## Ga4PN3 (P-43m)
PET-OMat-S (machine-learned potential) results
volume per atom: 13.8 Å³ per atom